| Compound | Space group | Functional | Mean atomic volume [Å3/atom] |
|---|---|---|---|
| CaVSbO₆ | P3̄1c | r²SCAN | 12.6 |
| Na₂ScIrO₆ | I4/m | r²SCAN | 11.6 |